First-principles data

Compound & System & Functional & Remark & Result \\
\hline
amorphous indium gallium zinc oxide with an atomic ratio of In:Ga:Zn = 3:1:2 & O atom (neighbours Ga at 1.90 Å (which has 4 O), Zn at 1.98 Å (4 O), In at 2.13 Å (5 O); 1.72 Å from the defect) at an O vacancy (charge +2; the missing O was bonded to 3 In and 1 Ga; nearest metals Ga at 2.2 Å, In at 2.3 Å, In at 2.4 Å, In at 2.5 Å and Zn at 3.2 Å), 1 eV broadening, energy scale calibrated to ZnO's measured peak & LAK with a full core hole on r²SCAN geometries & such values missed their lab check; a learned potential made the glass & photon energy of the 5th of 5 absorption maxima at the oxygen K edge 546.4 eV \\
amorphous indium gallium zinc oxide with an atomic ratio of In:Ga:Zn = 4:2:3 & O atom (neighbours Ga at 1.87 Å (which has 4 O), In at 2.13 Å (6 O), In at 2.16 Å (5 O)), defect-free, quenched sample 6, 1 eV broadening, energy scale calibrated to ZnO's measured peak & r²SCAN with half a core hole & such values missed their lab check; a learned potential made the glass & photon energy of the 5th of 6 absorption maxima at the oxygen K edge 543.2 eV; photon energy of the 6th of 6 absorption maxima at the oxygen K edge 545.3 eV \\
low-density amorphous InGaZnO4 (5.53 g/cm³) & O atom (neighbours In at 2.04 Å (which has 4 O), In at 2.13 Å (5 O), In at 2.16 Å (6 O)), defect-free, quenched sample 7, 1 eV broadening, energy scale calibrated to ZnO's measured peak & LAK with a full core hole on r²SCAN geometries & such values missed their lab check; a learned potential made the glass & photon energy of the 5th of 6 absorption maxima at the oxygen K edge 543.3 eV; photon energy of the 6th of 6 absorption maxima at the oxygen K edge 546.3 eV \\
amorphous indium gallium zinc oxide with an atomic ratio of In:Ga:Zn = 1:3:2 & O atom (neighbours Ga at 1.92 Å (which has 4 O), Ga at 1.97 Å (4 O), In at 2.18 Å (5 O); 2.51 Å from the defect) at an O vacancy (charge +2; the missing O was bonded to 1 In and 2 Ga; nearest metals Ga at 2.3 Å, In at 2.3 Å, Ga at 2.8 Å, Ga at 3.2 Å and Ga at 3.2 Å), 1 eV broadening, energy scale calibrated to ZnO's measured peak & r²SCAN with half a core hole & such values missed their lab check; a learned potential made the glass & photon energy of the 5th of 5 absorption maxima at the oxygen K edge 543.5 eV \\
amorphous In-Ga oxide (In:Ga = 2:1) & O atom (neighbours Ga at 1.86 Å (which has 4 O), In at 2.16 Å (6 O), In at 2.16 Å (6 O)), defect-free, quenched sample 1, rearranged to a lower form, 1 eV broadening, energy scale calibrated to ZnO's measured peak & LAK with a full core hole on r²SCAN geometries & such values missed their lab check; a learned potential made the glass & photon energy of the 5th of 5 absorption maxima at the oxygen K edge 546.5 eV \\
amorphous indium gallium oxide with an atomic In:Ga ratio of 1:5 & O atom (neighbours Ga at 1.84 Å (which has 4 O), Ga at 1.85 Å (5 O), In at 2.24 Å (5 O)), defect-free, quenched sample 3, 1 eV broadening, energy scale calibrated to ZnO's measured peak & r²SCAN with a full core hole & such values missed their lab check; a learned potential made the glass & photon energy of the 5th of 5 absorption maxima at the oxygen K edge 544.8 eV \\